DFT results

## a shorted capacitor of polar (Pca21) Hf0.5Zr0.5O2 (111) between Pt(111) electrodes, 6 cation planes thick, ordered alloy, fcc Pt strained to fit the film, abrupt single-domain model, polarization counted from cubic fluorite, with 1/2 O added and 1/2 H added for each outermost cation at its top interface, polarized away from the top interface
PBEsol on r²SCAN+rVV10 geometries results
remark: not checked against measurements; an electrode reconstructed
electric field in the film perpendicular to the interfaces (positive in the polarisation direction): -3.4 MV/cm

## N_i point defect near the SiO2-on-Si3N4 interface, depth of 1.2 Å in amorphous SiO2 from interface 1, 1 N neighbor(s) in charge state +3, 3 Si neighbor(s) in charge state -3
r2SCAN results
remark: one site in one model; the defect moves or rebonds away from this site; its depth differs with its charge; the same calculation in HSE06 missed its lab check
thermodynamic transition level ε(+1/0) relative to the valence band maximum of amorphous Si3N4: 0.05 eV
thermodynamic transition level ε(0/-1) relative to the valence band maximum of amorphous Si3N4: 0.84 eV

## elementary step CH3CH(CH3)OH* → CH3CH(CH3)O* + H* on PF3-covered Ru(0001) with 2.9 preadsorbed PF3 per nm², lateral cell area: 1.02 nm²
rev-vdW-DF2 results
remark: this method missed its lab check on clean surfaces' barriers; any barrier to entering the layer is left out
apparent activation energy relative to the gas-phase reactant: -0.30 eV

## amorphous InGaZnO4 with 6.9 OH per nm², band of the bend of OH bonded to two Zn (the lower in wavenumber of 2 such; 2 modes per cell) at the reacting site after the step O-MoO2Cl* + H2O → O-MoO2(OH)* + HCl (earlier: MoO2Cl2 binds at O-H and loses Cl as HCl), 1.2 nm² cell
rev-vdW-DF2 results
remark: such values missed their lab check in r2SCAN+rVV10; one small patch, and a learned potential made the glass; the product may have lower forms
mean harmonic wavenumber weighted by IR intensity: 772 cm-1

## Si–H oxidation in SiH(SiH3)F–H (Si cluster model) by H2O2(aq), 3 more waters included explicitly, 1 mol dm⁻³ etchant, oxidation proceeds stepwise
ωB97M-V/C-PCM//B3LYP-D4 results
remark: this method missed its lab check; in ωB97M-V/SMD it lies below a neighboring minimum, so is no barrier from that side
ΔG‡(TS1) vs. separated reactants (Si–O formation + H transfer, 25 °C): 46.5 kJ/mol

## α-cristobalite SiO2(101) terminated by 4.9 non-geminal single silanol groups per nm², reaction O-H* + VOCl3 → O-VCl3(OH)* (addition across a double bond), lateral cell area of 1.63 nm²
r²SCAN+rVV10 results
d(H–O) at the TS (bond formed): 1.46 Å
d(V–O) at the TS (bond formed): 1.91 Å
d(O–H) at the TS (bond cleaved): 1.05 Å
lower bound on ν_imag at the transition state: 196 cm-1

## amorphous In-Ga-Zn oxide (In:Ga:Zn = 1:1:2), O atom (bonded to 4 Zn; 2.64 Å from the defect) at an O vacancy (charge +2; the missing O was bonded to 4 Zn; nearest metals Zn at 1.9 Å, Zn at 2.2 Å, Zn at 2.4 Å, Zn at 2.7 Å and Zn at 2.9 Å)
r2SCAN results
remark: not checked against measurements; a learned potential made the glass; without the cell's charged background, about 0.2 eV higher per unit of positive charge; with the core hole its sign may differ
initial-state O 1s core-level binding energy shift relative to the O average in the defect-free film: 0.56 eV
ΔEB(O 1s, initial state) with respect to the same site in the defect-free cell: 0.51 eV

## bilayer of GaSe-type Ga2SSe (Se-Ga-Ga-S from the bottom) on HfS2 in AbC BaaB stacking, anion positions in capital letters, lowest plane first, strained to remove the lattice mismatch
optB86b-vdW results
remark: not checked against measurements
computed Eg: 0.74 eV